Simulation summary

AsGaInSb (Pmm2), -3% uniaxial strain along [100]; GGA-PBEsol; lowest q = 0 optical phonon frequency ν_opt (minus sign if imaginary): 29.36 1/cm
Cd4HgSTe4 (R3m); r²SCAN; lowest q = 0 optical phonon frequency ν_opt (minus sign if imaginary): 17.57 1/cm